First-principles data

A surface Al atom (bonded to 9 Al, and to Cl of the adsorbate; 0.2 Å above the adsorbate-free surface's top heavy atom; one of 2 alike) beside intact adsorbed SiHCl3 on bare Al(111) surface (0.91 nm⁻² coverage) was studied in RPBE ΔSCF on r2SCAN+rVV10 geometries (remark: its lab check passed, but had no case like this; partly dissociated, with a bond stretched by over 18%; at best metastable, as a reacted form is lower), where its BE(Al 2p3/2) relative to the Fermi edge with single-line experimental calibration equals 73.06 eV and its ΔEB(Al 2p3/2) relative to the substrate line equals 0.42 eV.

Within r2SCAN ΔSCF on r2SCAN+rVV10 geometries, an Al atom (bonded to 3 C, and to N of the surface) of intact adsorbed AlEt3 on NH2- and H-passivated Si(100)-2×1 (one of each per dimer, NH2 lining one side of the row and H the other) (0.85 nm⁻² coverage) (remark: its lab check passed, but had no case like this; its calibration, in a metal, may not carry over) is found to have an EB(Al 2p3/2) (adsorbate-free surface E_vac = 0, calibrated to one experimental line) of 76.04 eV.

Within r2SCAN ΔSCF on r2SCAN+rVV10 geometries, an Al atom (bonded to 3 C, and to O of the surface) of intact adsorbed Al(iBu)3 on hydroxylated α-Al2O3(0001) surface with 15.3 bridging OH groups per nm² (0.73 nm⁻² coverage) (remark: its lab check passed, but had no case like this; its calibration, in a metal, may not carry over) is found to have an EB(Al 2p3/2) (adsorbate-free surface E_vac = 0, calibrated to one experimental line) of 76.67 eV.

Within PBEsol ΔSCF on r2SCAN+rVV10 geometries, an Al atom (bonded to 3 C, and to O of the surface) of intact adsorbed AlEt3 on dehydrated a-SiO2 (strained, exposed Si sites, 1.4 free OH nm⁻²) (0.69 nm⁻² coverage) (remark: its lab check passed, but had no case like this; one small patch, and a learned potential made the glass; the surface is metastable, as it has a lower form; its calibration, in a metal, may not carry over; at best metastable, as a reacted form is lower) is found to have an EB(Al 2p3/2) (adsorbate-free surface E_vac = 0, calibrated to one experimental line) of 77.55 eV.

A surface Al atom (bonded to 3 N and F; 1.8 Å below the adsorbate-free surface's top heavy atom) beside reacted SiH2Cl2 (split into ClH2Si (on Al and F) and Cl (on Al)) on AlN(0001) with 3/4 ML of F (1 ML = one per top-layer Al atom) (1.00 nm⁻² coverage) was studied in r2SCAN ΔSCF on r2SCAN+rVV10 geometries (remark: its lab check passed, but had no case like this; the slab has an unscreened polarization field; the slab's own field lowers the top's lines by roughly 0.55 eV against the substrate's; its calibration, in a metal, may not carry over; other products may be lower), where its EB(Al 2p3/2) (adsorbate-free surface E_vac = 0, calibrated to one experimental line) equals 80.90 eV.

An Al atom (in C2H6Al; bonded to 2 C, and to 3 Rh of the surface) of the adsorbed product of the step AlMe3 → AlMe2* + Me* on bare Rh(111) surface (1.01 nm⁻² coverage) was studied in r2SCAN ΔSCF on r2SCAN+rVV10 geometries (remark: its lab check passed, but had no case like this; its calibration, in a metal, may not carry over; the product may have lower forms), where its BE(Al 2p3/2) relative to the Fermi edge with single-line experimental calibration equals 72.55 eV.

Within r2SCAN ΔSCF on r2SCAN+rVV10 geometries, an Al atom (in CH3Al; bonded to C, and to 3 Cu of the surface) of the adsorbed product of the step AlMe2* → AlMe* + Me* (earlier: AlMe3 monomer dissociates at its bond to Me) on bare Cu(111) surface (1.14 nm⁻² coverage) (remark: its lab check passed, but had no case like this; its calibration, in a metal, may not carry over; the product may have lower forms) is found to have a BE(Al 2p3/2) relative to the Fermi edge with single-line experimental calibration of 72.67 eV.

An Al atom (bonded to 2 C and Cl, and to O of the surface) of intact adsorbed AlMe2Cl on OH-terminated anatase TiO2(001) (4.7 terminal OH nm⁻²) (0.78 nm⁻² coverage) was studied in HSE06 ΔSCF on r2SCAN+rVV10 geometries (remark: its lab check passed, but had no case like this; the real surface's full reconstruction is left out; its calibration, in a metal, may not carry over; at best metastable, as a reacted form is lower), where its EB(Al 2p3/2) (adsorbate-free surface E_vac = 0, calibrated to one experimental line) equals 78.30 eV.

An Al atom (bonded to 3 C, and to O of the surface) of intact adsorbed AlMe3 on amorphous HfO2 surface at a coverage of 6.7 F atoms per nm² (0.84 nm⁻² coverage) was studied in r2SCAN ΔSCF on r2SCAN+rVV10 geometries (remark: its lab check passed, but had no case like this; one small patch, and a learned potential made the glass; the surface is metastable, as it has a lower form; its calibration, in a metal, may not carry over), where its EB(Al 2p3/2) (adsorbate-free surface E_vac = 0, calibrated to one experimental line) equals 78.27 eV.

An Al atom (in AlCl2; bonded to 2 Cl, and to N and Ti of the surface) of the adsorbed product of the step AlCl3 → AlCl2* + Cl* on clean TiN(100) (0.86 nm⁻² coverage) was studied in PBEsol ΔSCF on r2SCAN+rVV10 geometries (remark: its lab check passed, but had no case like this; its calibration, in a metal, may not carry over; the product may have lower forms), where its BE(Al 2p3/2) relative to the Fermi edge with single-line experimental calibration equals 73.44 eV.

An Al atom (bonded to 2 C and Cl, and to O of the surface) of intact adsorbed AlMe2Cl on a-Si2N2O terminated by NH2 (1.7 nm⁻²), OH (3.4 nm⁻²) and NH (3.4 nm⁻²) (0.85 nm⁻² coverage) was studied in HSE06 ΔSCF on r2SCAN+rVV10 geometries (remark: its lab check passed, but had no case like this; one small patch, and a learned potential made the glass; the surface is metastable, as it has a lower form; its calibration, in a metal, may not carry over), where its EB(Al 2p3/2) (adsorbate-free surface E_vac = 0, calibrated to one experimental line) equals 78.40 eV.

Within HSE06 ΔSCF on r2SCAN+rVV10 geometries, an Al atom (in CH3Al; bonded to C, and to 2 N and Ga of the surface) of reacted AlMe3 (split into CH3Al (on Ga and N) and 2 × CH3 (on Ga)) on clean GaN(10-10) (1.01 nm⁻² coverage) (remark: its lab check passed, but had no case like this; its calibration, in a metal, may not carry over; other products may be lower) is found to have an EB(Al 2p3/2) (adsorbate-free surface E_vac = 0, calibrated to one experimental line) of 79.17 eV.

A surface Al atom (bonded to 6 Ru and 2 Al, and to Ru of the adsorbate; 0.1 Å below the adsorbate-free surface's top heavy atom; one of 2 alike) beside intact adsorbed RuCp2 on clean RuAl(110) (1.00 nm⁻² coverage) was studied in r2SCAN ΔSCF on r2SCAN+rVV10 geometries (remark: its lab check passed, but had no case like this; partly dissociated, with a bond stretched by over 18%; its calibration, in a metal, may not carry over; at best metastable, as a reacted form is lower), where its BE(Al 2p3/2) relative to the Fermi edge with single-line experimental calibration equals 71.71 eV.